β-Si3N4(0001) (NH2: 6.0/nm², NH: 6.0/nm²), reaction N-SiH2(NEt2)* + NH3 + NH3 → N-SiH2(NH2)* + HNEt2 + NH3 (co-reactant's ligand exchange; following N-H* + SiH2(NEt2)2 → N-SiH2(NEt2)* + HNEt2; the grafted Si is bonded to one NH of the surface), 1.50 nm² cell; r2SCAN+rVV10; length of the new Si-N bond in the product 1.71 Å